Calculated properties

Compound	Case	Functional	Remark	Total QTAIM charge of the gas-derived atoms at the transition state [e]	Σq_Bader (gas-derived atoms, products adsorbed) [e]
a-SiO2 with 4.1 F atoms/nm²	etch step (*O)2SiF2 + HF(g) → (*O)SiF3 + *OH (HF breaking the Si-O back bond), at the Si that starts bonded to F at 1.56, F at 1.58, O at 1.60 and O at 1.61 Å, whose 1.61 Å bond breaks, 1.45 nm² cell	r2SCAN+rVV10	one patch of a glass that a learned potential made; one site of one small amorphous model; the surface is metastable, as it has a lower form; charges from the smooth valence density	-0.09	-0.14